| crystal | case | functional | remark | result |
|---|---|---|---|---|
| dissociative attachment process e + C2F2 → F⁻ + C2F in the gas phase | parent molecule: difluoroacetylene | ωB97M-V//ωB97X-D3(BJ) | not checked against measurements | thermochemical onset at 0 K 2.01 eV |
| clean Si0.5Ge0.5(100)-p(2×2) with buckled dimers | Si atom (in Cl2HSi; bonded to H and 2 Cl, and to Ge of the surface) of reacted SiHCl3 (split into Cl2HSi (on Ge) and Cl (on Si)), surface coverage 0.82 nm⁻² | r²SCAN ΔSCF on r²SCAN+rVV10 geometries | its lab check passed, but had no case like this; one random arrangement of the alloy; other products may be lower | Si 2p3/2 XPS peak position on a binding-energy scale zeroed at the adsorbate-free surface's vacuum level and calibrated with one measured line 106.71 eV; Si 2p3/2 binding energy shift relative to the substrate peak 2.50 eV; initial-state component of the Si 2p3/2 binding energy shift with respect to the substrate line 1.50 eV; final-state relaxation term in BE(Si 2p3/2) − BE(substrate Si 2p3/2) 1.00 eV |
| low-density a-InGaZnO4 (ρ = 4.75 g/cm³) | Zn atom (bonded to 4 O; 3.91 Å from the defect) at an O vacancy (charge 0; the missing O was bonded to 1 In and 2 Ga; nearest metals Ga at 1.5 Å, In at 1.9 Å, Ga at 2.7 Å, Zn at 3.2 Å and Zn at 3.3 Å) | HSE06 on r²SCAN geometries | such values missed their lab check; a learned potential made the glass | C_Q (e²qQ/h) of ⁶⁷Zn 22.3 MHz |
| free-standing HfO2 slab (parent phase: polar orthorhombic Pca21, orientation: (110), cation layers: 8) | bare 2×1 slab, polar axis along c | r²SCAN+rVV10 | this method missed its lab check | cation layer 1–2 spacing change vs. bulk (layer 1 at surface, avg. of both sides) -17.4 %; cation layer 2–3 spacing change vs. bulk (layer 1 at surface, avg. of both sides) 7.9 %; cation layer 3–4 spacing change vs. bulk (layer 1 at surface, avg. of both sides) -5.6 %; cation layer 4–5 spacing change vs. bulk (layer 1 at surface, avg. of both sides) 3.3 % |